single-electron reduction of neutral [CuF3(H2O)3] to [CuF3(H2O)]⁻ with dissociation of 2 H2O (aq) by r²SCAN-D4/SMD//B3LYP-D4 with no outer waters and a literature proton hydration energy (remark: the same calculation in ωB97M-V/SMD missed its lab check; the method's mean absolute error on like measurements is 0.26 V) → standard reduction potential vs SHE 1.59 V
aqueous half-reaction [TiOF(H2O)4]⁺ + e⁻ ⇌ [TiF(OH)2(H2O)3] by LC-ωPBE-D3(BJ)/SMD//B3LYP-D4 with no outer waters and a literature proton hydration energy (remark: the same calculation in ωB97M-V/SMD missed its lab check; the method's mean absolute error on like measurements is 0.44 V) → standard reduction potential vs SHE -0.34 V